Calculated properties

Q: What does LAK give for Sr3Al2O6 (tristrontium aluminate) (I4/mmm)?
A: The electron effective mass is 0.64 m_0.